r2SCAN+rVV10 run on Mn2Nb [I4/mmm], (116)-oriented surface finished: surface energy per unit area = 2.32 J m⁻²
r2SCAN meta-GGA run on CuNiSc2 [P21/m], (201)-oriented surface, nonmagnetic calculation finished: surface energy per unit area = 1.52 J m⁻²
r2SCAN meta-GGA run on Mo2NaKO6 [P4/mmm], (001)-oriented surface finished: surface energy per unit area = 0.98 J m⁻²
DFT (PBEsol) run on Re3Al [Pm-3n], (111) surface finished: surface energy per unit area = 2.69 J m⁻²
r2SCAN+rVV10 run on PdMgTe [F-43m], (100)-oriented surface, differently terminated finished: surface energy per unit area = 0.93 J m⁻²
r2SCAN meta-GGA run on Fe4Nb4TaAs4 [I4/m], (001)-oriented surface finished: surface energy per unit area = 1.95 J m⁻²
r2SCAN meta-GGA run on MnHfSiH [P4/nmm], (103)-oriented surface finished: surface energy per unit area = 1.65 J m⁻²
r2SCAN+rVV10 run on FeMnTiK3As4 [Aem2], (111)-oriented surface finished: surface energy per unit area = 0.49 J m⁻²
r2SCAN meta-GGA run on Lu2Ta3ReRu9Sn5 [I-4m2], (001) surface finished: surface energy per unit area = 2.11 J m⁻²
r2SCAN meta-GGA run on CuMg [Pm-3m], (221)-oriented surface finished: surface energy per unit area = 1.24 J m⁻²
r2SCAN meta-GGA run on TcNb2 [I4/mmm], (116)-oriented surface finished: surface energy per unit area = 2.93 J m⁻²
r2SCAN meta-GGA run on RuFeY [Imma], (001)-oriented surface finished: surface energy per unit area = 1.83 J m⁻²